(010) Zr₃TiN₂ surface [Amm2], 11.5 Å film by DFT-LDA => work function 3.63 eV
(100) CoNiAl₂ surface [Pmma], 8.1 Å film by BLYP => work function 4.20 eV
(112̄0) PtNiSi surface [P3m1], 3.9 Å film by DFT (PBE) => work function 4.98 eV
(110) Al₂Cu surface [Immm], 11.3 Å film by DFT (PBE) => work function 4.01 eV
(112̄0) Ce₂PAs surface [R3̄m], 4.1 Å film by DFT (PBEsol) => work function 2.67 eV
Au5Ag [C2/m], (100) surface, 14.3 Å film by DFT (PBE) => work function 5.11 eV
(0001) Ni₂Ga₃ surface [P3̄m1], 4.9 Å film by DFT (PBEsol) => work function 4.67 eV
ScS (scandium monosulfide), (110) surface slab, about 9 Å thick, with In for the outermost Sc by DFT-LDA => work function 3.93 eV
(112̄0) RuCoNi surface [P3m1], 6.5 Å film by DFT (PBEsol) => work function 4.60 eV
(100) TiNbGe₂Si₂ surface [C2], 8.5 Å film by revPBE => work function 3.96 eV
(010) PtNiGeSi surface [Pmc2₁], 18.0 Å film by DFT-LDA => work function 5.01 eV
γ-TiAl [P4/mmm], (101) surface, 11.5 Å film by DFT (r2SCAN) => work function 4.35 eV
(110) NaScHgCd surface [P4mm], 7.4 Å film by revPBE => work function 2.40 eV
TiSSe [P3m1], 2D sheet, 4 layers by DFT (PBEsol) (remark: doubtful) => work function 5.56 eV
(101) KFe₂As₂ surface [I4/mmm], 7.1 Å film by DFT (PBEsol) => work function 3.99 eV
(100) MoFeP surface [Pnma], 8.8 Å film by DFT (PBEsol) (remark: doubtful) => work function 4.88 eV
Ti (titanium) [P6/mmm], (101̄0) face, 18.5 Å film by DFT (PBE) => work function 3.48 eV [expt.: Ti (P63/mmc): work function 4.09 eV (thermionic emission)]
(110) L21 VMn₂Si surface, 5.9 Å film by DFT (PBEsol) (remark: doubtful) => work function 4.87 eV
TiSe (titanium monoselenide) [Pnma], (100) face, 12.8 Å film by DFT-LDA => work function 4.98 eV
osbornite (titanium nitride), (001) face, 4.3 Å film by PBE+rVV10L => work function 2.74 eV [expt.: TiN (Fm-3m): work function 4.7 eV]
β-ZrSi [Cmcm], (010) surface, 9.9 Å film by DFT-LDA => work function 3.48 eV
(112̄0) LiMnS₂ surface [R3̄m], 3.5 Å film by DFT (PBE) (remark: not the ground state) => work function 4.83 eV
ScVTe10 [Amm2], sheet, 2 layers by DFT-LDA (remark: doubtful) => work function 4.92 eV
(110) AgPb surface [Pm3̄m], 7.8 Å film by DFT (PBE) => work function 4.10 eV